At the GGA-PBEsol level, a neutral lead monovacancy in KPbIrH6 (space group P3m1) (72-atom simulation cell, with respect to the elemental phases) shows an E_form of 1.9 eV.
According to mBEEF, a neutral Pt vacancy (next to 4 Mg and 8 Pt) in MgPt6Al (space group P4/mmm) (32-atom cell, from the pure elements) (remark: doubtful: it includes the strain energy of another functional's geometry) has an E_form of 2.3 eV.